Computed values

Q: What does DFT (PBEsol) give for monoclinic InGaPAs in Cm (+3% uniaxial strain along [001])?
A: The energy relative to the unstrained cell is 6.071 meV/atom and the uniaxial stress, positive in tension is 2.742 GPa.